r2SCAN+rVV10 predicts that a single Mo adatom on Cu(100) with Mg in a quarter of its top layer (remark: the adatom is metastable, as it's lower once it enters or rearranges the surface; the added element's arrangement is assumed) has a distance to the nearest Cu atom (at its lowest site) of 2.51 Å, a height above the clean surface's outermost atom (at its lowest site) of 1.56 Å, a Bader charge (at its lowest site) of 0.04 e and a magnitude of its Hirshfeld spin moment (at its lowest site) of 4.07 μB.